First-principles data

Cu$_2$SiS$_3$ (space group Cmc2$_1$)
functional: HSE
net magnetization: 0.00 μB/atom

Rb$_2$NiP$_2$ (space group Cmcm)
functional: r²SCAN
Debye-averaged speed of sound: 2.14 km/s
maximum sound velocity over all directions: 3.93 km/s
minimum acoustic velocity v$_{min}$ over all propagation directions: 1.45 km/s
polycrystalline acoustic impedance: 12.4 MRayl
κ$_{min}$ (Cahill, 300 K): 0.44 W/mK

LuYF6 (space group Fm-3m)
functional: r²SCAN
formation energy from the elements: -4.34 eV per atom

Cs$_2$Ba$_4$Si$_2$O$_8$(O$_2$) (space group I4/m)
functional: r²SCAN
volume per atom: 17.9 Å^3/atom

Co$_2$U$_5$O$_{12}$ (space group P$\bar{1}$)
functional: r²SCAN+U
volume per atom: 13.7 Å^3/atom

CsLuI3 (space group P63/mmc)
functional: HSE
calculated bandgap energy: 0.00 eV

Cr4O11 (space group P1)
functional: r²SCAN
net magnetization: 0.00 μB/atom

SbBO$_3$ (space group R3c)
functional: r²SCAN
formation energy from the elements: -1.92 eV per atom

scandium oxyfluoride (space group Cmcm)
functional: r²SCAN+D4
net magnetization: 0.00 μB/atom

Mo$_2$Fe$_3$As (space group P6$_3$/mmc)
functional: r²SCAN
volume per atom: 13.2 Å^3/atom

Y2GeI2 (space group P-3m1)
functional: HSE
calculated bandgap energy: 0.55 eV

ThCr2Si2-type Co2PrSi2
functional: GGA-PBE
formation energy from the elements: -0.73 eV per atom